Simulation summary

compound & space group & case & method & remark & result \\
\hline
clean tungsten (110) surface & - & HfCl4 adsorbed on a full inhibitor layer of butyl(dimethylamino)dimethylsilane (bound by SiMe2(nBu)(NMe2) → SiC8H20N* + ½ H2; 2.0 per nm²), 1.48 nm² cell & r2SCAN+rVV10 & - & minimum Cl(molecule)–H(inhibitor) distance 2.76 Å; Hf height of the precursor above the pristine layer's top heavy atom -0.1 Å; Bader net charge of the adsorbate -0.05 e \\
OH-terminated amorphous SiO2 (4.1 OH nm⁻²) & - & tetrakis(dimethylamido)hafnium adsorbed on a full inhibitor layer of 1,2,4-triazole (bound by triazole + OH* → C2H2N3* + H2O; 3.4 per nm²), 1.45 nm² cell & transition-state theory on r2SCAN+rVV10 & not checked against measurements; one patch of a glass that a learned potential made; the slab has a lower form; with estimated vibrations & Arrhenius activation energy of molecular desorption at 250 °C 0.99 eV; log10 of the pre-exponential factor for molecular desorption in s⁻¹ at 250 °C 21.8; log10 k_des (k_des in s⁻¹) for desorption of the intact molecule at 150 °C 10.0; log10 k_des (k_des in s⁻¹) for desorption of the intact molecule at 250 °C 12.3 \\
Si & P63/mmc & Ge on Si's site at the I3 (T2) stacking fault on (0001), charge 0, relative to its site in the bulk & HSE06 on r2SCAN geometries (VASP) & not checked against measurements & segregation energy in a hexagonally stacked layer 1.2 Å from the fault centre -0.004 eV; site energy at 2.0 Å from the fault center (cubic stacking) 0.014 eV \\
bare C54-TiSi2(001) slab & - & reaction Ru(tmm)(CO)3 → Ru(tmm)(CO)2* + CO* (Ru(tmm)(CO)3 = tricarbonyl(trimethylenemethane)ruthenium) at a full inhibitor layer of aniline (bound by aniline → C6H6N* + H*; 4.5 per nm²), 1.57 nm² cell, gas at 10 Pa & transition-state theory on r2SCAN+rVV10 & not checked against measurements; from a constrained structure, not a true saddle; the inhibitors move aside, over an unknown barrier; the slab has a lower form; with estimated vibrations & log10 of the prefactor of the reaction from the adsorbed state in s⁻¹ at 250 °C 11.4; log10 k_fwd (k_fwd in s⁻¹, adsorbed reactant) at 250 °C -31.4 \\
OH-terminated amorphous Al2O3 (7.2 OH nm⁻²) & - & reaction O-H* + MoOCl4 → O-MoOCl3* + HCl at a full inhibitor layer of butylphosphonic acid (bound by BuPO3H2 + OH* → PC4H10O3* + H2O; 5.4 per nm²), 1.11 nm² cell, gas at 10 Pa & transition-state theory on rev-vdW-DF2//r2SCAN+rVV10 & not checked against measurements; from a constrained structure, not a true saddle; one patch of a glass that a learned potential made; the final products' energy is unknown; the reference layer relaxed to a lower form; the slab has a lower form; with estimated vibrations & log₁₀ of the net reaction rate per surface site (s⁻¹) at 250 °C, side reactions ignored -83.5; log₁₀ of the net reaction rate per surface site (s⁻¹) at 400 °C, side reactions ignored -65.0; log₁₀ of the net reaction rate per surface site (s⁻¹) at 550 °C, side reactions ignored -53.2 \\
perovskite-phase SrTiO3 with 2 interstitial hydrogen and 1 strontium vacancy for every 4 formula units & - & lowest arrangement found, stress-free, space group Cm, pseudocubic axes a ≤ b ≤ c, single domain at 0 K and fixed strain & LDA & the same calculation in r2SCAN+rVV10 missed its lab check; a very soft mode makes the permittivity uncertain along one axis; functionals disagree over twofold along one direction; the cell is polar, so this may be a frozen ferroelectric's response; omits the quantum motion that keeps real SrTiO3 non-polar & lowest principal static k-value 31.4; principal static dielectric constant ε2 (ε1 ≤ ε2 ≤ ε3) 32.6; static dielectric constant κ along the highest-permittivity principal axis 1260 \\
amorphous InGaZnO4 with a surface OH density of 6.9 nm⁻² & - & C atom (bonded to 2 H, C and Ga; one of 3 alike) of intact adsorbed GaEt3, coverage 0.86 per nm² & HSE06 ΔSCF on r2SCAN+rVV10 geometries & not checked against measurements; one small patch, and a learned potential made the glass; the surface is metastable, as it has a lower form & core-level C 1s binding-energy shift (relative to C bonded to 2 H, C and Ga in gaseous GaEt3) -1.30 eV \\
m-phase Hf0.5Zr0.5O2 (P21/c) with a tellurium content of 3.12% of all cations & - & stress-free, one quasi-random Zr16Hf15TeO64 cell & LDA & not checked against measurements & ΔE relative to the polar Pca2_1 phase -44.8 meV per formula unit \\